{"formula": "HfZrSnN", "sg": "P-6m2", "xc": "DFT-PBEsol", "remark": "without LO-TO splitting", "maximum zone-center phonon frequency (no LO-TO splitting) [cm⁻¹]": 533}
{"formula": "Ga2SSeTe", "sg": "Cm, monoclinic", "xc": "DFT-r2SCAN", "remark": "without LO-TO splitting", "maximum zone-center phonon frequency (no LO-TO splitting) [cm⁻¹]": 325}
{"formula": "Li3PTe4", "sg": "I-43m, cubic", "xc": "SevenNet-l3i5 (machine-learned potential)", "remark": "without LO-TO splitting", "maximum zone-center phonon frequency (no LO-TO splitting) [cm⁻¹]": 303}
{"formula": "lanthanum tungsten nitride", "sg": "P21/m, monoclinic", "case": "in the unit cell of YWN3", "xc": "DFT-PBEsol", "remark": "without LO-TO splitting", "maximum zone-center phonon frequency (no LO-TO splitting) [cm⁻¹]": 976}
{"formula": "cubic tin dioxide", "sg": "Pa-3, cubic", "case": "sheared by +1.5% between the [110] and [001] axes", "xc": "rigid-ion Morse (force field)", "remark": "without LO-TO splitting", "maximum zone-center phonon frequency (no LO-TO splitting) [cm⁻¹]": 776, "measured": "unstrained SnO2 (rutile, P42/mnm): highest zone-centre phonon = 782 cm⁻¹ (single crystal, B2g, Raman active)"}
{"formula": "SrCoO6I", "sg": "P312, trigonal", "case": "in the unit cell of SrRhO6I", "xc": "SevenNet-l3i5 (machine-learned potential)", "remark": "without LO-TO splitting", "maximum zone-center phonon frequency (no LO-TO splitting) [cm⁻¹]": 609}
{"formula": "cesium zinc oxide (Cs2ZnO2)", "sg": "Ibam, orthorhombic", "xc": "DFT-PBEsol", "remark": "without LO-TO splitting", "maximum zone-center phonon frequency (no LO-TO splitting) [cm⁻¹]": 457}
{"formula": "In2Ga3As2Sb3", "sg": "R3m, rhombohedral", "xc": "DFT-PBEsol", "remark": "without LO-TO splitting", "maximum zone-center phonon frequency (no LO-TO splitting) [cm⁻¹]": 245}
{"formula": "indium aluminum gallium sulfide (In2AlGaS4)", "sg": "I-42m, tetragonal", "xc": "DFT (LDA)", "remark": "without LO-TO splitting", "maximum zone-center phonon frequency (no LO-TO splitting) [cm⁻¹]": 452}
{"formula": "orthorhombic palladium monosilicide", "case": "-1.2% [001] uniaxial strain", "xc": "DFT-PBEsol", "remark": "without LO-TO splitting", "maximum zone-center phonon frequency (no LO-TO splitting) [cm⁻¹]": 384}
{"formula": "Zr3TaC2N2", "sg": "R-3m", "case": "-3% biaxial strain in the (0001) plane", "xc": "DFT-r2SCAN", "remark": "without LO-TO splitting", "maximum zone-center phonon frequency (no LO-TO splitting) [cm⁻¹]": 665}
{"formula": "barium ruthenium rhodium germanide (Ba2RuRhGe2)", "sg": "P-4m2, tetragonal", "case": "+1% [100] uniaxial strain", "xc": "DFT-PBEsol", "remark": "without LO-TO splitting", "maximum zone-center phonon frequency (no LO-TO splitting) [cm⁻¹]": 256}
{"formula": "lead calcium telluride (Pb3CaTe4)", "sg": "Cmmm, orthorhombic", "xc": "GFN1-xTB (tight binding)", "remark": "without LO-TO splitting", "maximum zone-center phonon frequency (no LO-TO splitting) [cm⁻¹]": 190}
{"formula": "tin germanide (SnGe4)", "sg": "R3m, rhombohedral", "case": "uniaxial strain ∥ [0001]: +1.6%, transverse dimensions constant", "xc": "PET-OMat-S (machine-learned potential)", "remark": "without LO-TO splitting", "maximum zone-center phonon frequency (no LO-TO splitting) [cm⁻¹]": 257}
{"formula": "cesium rubidium thallium chloride (Cs2RbTlCl4)", "sg": "I4/mmm, tetragonal", "case": "+2% [001] uniaxial strain", "xc": "DFT-PBEsol", "remark": "without LO-TO splitting", "maximum zone-center phonon frequency (no LO-TO splitting) [cm⁻¹]": 136}
{"formula": "FeRh3Al2 intermetallic", "sg": "P4/mmm, tetragonal", "case": "-3% [100] uniaxial strain", "xc": "DFT-r2SCAN", "remark": "without LO-TO splitting", "maximum zone-center phonon frequency (no LO-TO splitting) [cm⁻¹]": 386}